Task: estimate the GGA-PBEsol result for Cr2Ru2Ge in R-3m.
Answer: mass density 9.93 g/cm^3 and total DOS at the Fermi energy 0.30 per eV per atom

Q: What does r²SCAN give for magnesium hafnate (MgHfO3) in R3c?
A: The mass density is 7.33 g/cm^3, the energy above the lowest-energy combination of other phases is 32 meV/atom and the cohesive energy (E_coh) is 6.76 eV atom⁻¹.

Task: estimate the r²SCAN result for Co3NiB4 in Pmm2.
Answer: mass density 7.52 g/cm^3, cohesive energy (E_coh) 5.71 eV atom⁻¹ and total DOS at the Fermi energy 0.437 per eV per atom

Task: estimate the r2SCAN+rVV10 result for Ba5P4 in Cmce.
Answer: mass density 4.63 g/cm^3, energy above the lowest-energy combination of other phases -19 meV/atom and cohesive energy (E_coh) 4.10 eV atom⁻¹